Computed values

## Cu4AgPt (Cm)
LDA results
theoretical bandgap energy: 0.00 eV